Simulation summary

otherwise H-covered Si(110), reaction GeH4(g) → GeH3* + H* (dissociative adsorption) at two bonded surface atoms (bare Ge and bare Ge), 1.25 nm² cell / r2SCAN+rVV10 (remark: this method missed its lab check on barriers) / activation barrier (from the adsorbed state) 0.76 eV / transition-state energy (relative to the separated reactants) 0.42 eV / reverse barrier 2.29 eV / overall barrier (largest rise from any state to a later one) 0.76 eV
Te segregated to a substitutional site at the Σ5 (310)[001] STGB in fcc Cu, one tellurium atom for every 0.20 nm² of grain boundary, elongated normal to it at 0 K with transverse dimensions constrained, 40-site bicrystal of least width 3.6 Å, boundaries separated by 12 Å, strain based on the clean bicrystal's length, positive values tensile / RPBE / normal stress (at 0% strain) -5.2 GPa / normal stress (at 3% strain) -0.9 GPa / normal stress (at 6% strain) 2.8 GPa / normal stress (at 9% strain) 5.8 GPa / normal stress (at 12% strain) 7.8 GPa / normal stress (at 15% strain) 9.1 GPa
o-HfO2(100)/a-Al2O3 heterostructure, Hf atom (bonded to 7 O at 1.95 to 2.81 Å; 1.2 Å into the orthorhombic HfO2 from the interface) in a stack / HSE06 ΔSCF (remark: atoms' shifts narrowly missed their lab check; one small model of the interface; the frozen core made Hf's shifts 21% too large in test molecules) / core-level Hf 4f binding-energy shift (relative to the mean line inside the orthorhombic HfO2) -0.12 eV
a-In-Zn-O (cation ratio In:Zn = 2:1), O atom (bonded to 4 In; 2.46 Å from the defect) at an O vacancy holding two H (charge +2; as one H on metal and a hydroxyl; the missing O was bonded to 4 In; nearest metals In at 2.1 Å, In at 2.2 Å, In at 2.7 Å, In at 3.1 Å and In at 3.5 Å) / DFT (r2SCAN) (remark: such values missed their lab check; a learned potential made the glass) / quadrupole coupling C_Q of ¹⁷O -1.95 MHz / field-gradient asymmetry η 0.80
(2×2)-O/Ru(0001) (0.25 ML, hcp hollow), C atom (in CH3; bonded to 3 H, and to 3 Ru of the surface) of reacted AlMe3 (split into C2H6Al (on O and Ru) and CH3 (on Ru)), surface concentration Γ = 0.99 nm⁻² / r2SCAN on r2SCAN+rVV10 geometries (remark: other products may be lower) / Bader charge of C (ground state) -0.38 e / Bader charge of C (with the core hole, counting its charge) -1.16 e / adsorbate's gain of Bader electrons with the core hole (which overstates the charge transfer) 0.71
Al adatom on the Al-terminated (210) surface of CsCl-type RuAl, unreconstructed surface, lowest-energy termination / DFT-PBEsol (remark: the same calculation in r2SCAN missed its lab check on pure metals' adatoms; uses lower magnetic states in which it wasn't relaxed) / migration barrier (along [001]) 0.64 eV / activation energy of diffusion, formation plus migration (along [001], stoichiometric crystal at 300 °C) 0.93 eV
gas-phase dissociative ionization e⁻ + ZnMeEt → ZnMe⁺ + C2H5 + 2 e⁻ / PBE0-D3(BJ)//ωB97X-D3(BJ) (remark: not checked against measurements) / thermochemical threshold energy at 0 K 10.04 eV
hydroxylated MgO(111) surface with 13.1 bridging OH groups per nm², Mg atom (in HMgO; bonded to O, and to 3 O of the surface) of the adsorbed product of the step O-Mg(C5H5)* + H2O → O-Mg(OH)* + CpH (earlier: MgCp2 binds at O-H and loses Cp as CpH), surface concentration Γ = 1.09 nm⁻² / r2SCAN ΔSCF on r2SCAN+rVV10 geometries (remark: its lab check passed, but had no case like this; its calibration, in a metal, may not carry over; the product may have lower forms) / core-level Mg 2p3/2 binding energy (from the vacuum level of the adsorbate-free surface, calibrated to one measured line) 52.38 eV
additional magnesium atom in the amorphous MgSiO3 matrix, charge +2 e, most stable site in each amorphous cell, cell-averaged / DFT (r2SCAN) (remark: this method missed its lab check; a learned potential made the glass) / distance from Mg to its nearest atom 1.94 Å
reaction CH3CC* + O* → CH2CC* + OH* on the Mo(110) surface / RPBE//rev-vdW-DF2 / activation barrier from the separately adsorbed reactants 1.87 eV
a-Si3N4 with 4.3 NH2/nm² and 4.3 NH/nm², reaction N-H* + Hf(NMe2)4 → N-Hf(NMe2)3* + HNMe2 (Hf(NMe2)4 = tetrakis(dimethylamido)hafnium) at a full inhibitor layer of benzotriazole (bound by benzotriazole + NH2* → C6H4N3* + NH3; 3.4 per nm²), less one molecule per cell,, 1.16 nm² slab cell, gas phase at 10 Pa / transition-state theory on rev-vdW-DF2//r2SCAN+rVV10 (remark: not checked against measurements; its edge-sharing tetrahedra may be unusually reactive; one patch of a glass that a learned potential made; the slab has a lower form; with estimated vibrations) / Arrhenius activation energy of the reaction from the adsorbed state (250 °C) 1.72 eV / log10 of the rate constant of the reaction from the adsorbed state in s⁻¹ (250 °C) -8.1 / log10 of the reverse rate constant in s⁻¹ (250 °C) 11.7 / log10 of the reaction probability per collision (250 °C) -19.7
O vacancy occupied by a single H atom in amorphous In-Ga-Zn-O (In:Ga:Zn = 2:1:1), one H–Ga bond (1.62 Å) and one H–In bond (2.02 Å), first O neighbour of H at 2.56 Å, defect in the +1 charge state / DFT (r2SCAN) (remark: a learned potential made the glass; this method's wavenumbers just missed their lab check) / highest harmonic wavenumber of H 1650 cm-1 / Bader charge of H -0.43 e